Calculated properties

1. GeSe$_2$Sn (R3m), temperature: 300: Boltzmann equation in r2SCAN+rVV10 mean lattice thermal conductivity at 300 K by the Boltzmann equation in r2SCAN 1.26 W/(m K), lattice thermal conductivity in its worst direction at 300 K by the Boltzmann equation in r2SCAN 1.01 W/(m K), ratio of the best direction's lattice thermal conductivity to the worst's at 300 K by the Boltzmann equation in r2SCAN 1.37, mean width of the phonons, as a share of their frequency, at 300 K by the Boltzmann equation in r2SCAN 6.51 %, share of the lattice thermal conductivity that is tunnelling between modes at 300 K by the Boltzmann equation in r2SCAN 18.70 %